CuLaSrSe3 [#63], (001)-oriented surface, top layer a half layer of SrCuSe, then Se
functional: r2SCAN+rVV10
surface energy: 0.74 J/m²

ScGe3 [#63], (001)-oriented surface, top layer ScGe3, then ScGe3
functional: r2SCAN
surface energy: 1.06 J/m²

CaN [#12], (31-1)-oriented surface, top layer Ca, then CaN2
functional: r2SCAN
surface energy: 0.65 J/m²

WMgCa2O6 [#14], (010)-oriented surface, top layer O, then O
functional: r2SCAN
surface energy: 1.26 J/m²